First-principles data

Compound, Symmetry, Theory, Volume [Å³ per atom]
tetragonal Pt2CuGa, "I4/mmm, tetragonal", r2SCAN, 13.9
hexagonal Cr3Co27Pt10, "P-6m2, hexagonal", r2SCAN, 12.2
hexagonal Hf6V2Ge, "P-62m, hexagonal", r2SCAN, 20.0
orthorhombic TbFe2SiC, "Cmcm, orthorhombic", r2SCAN, 13.6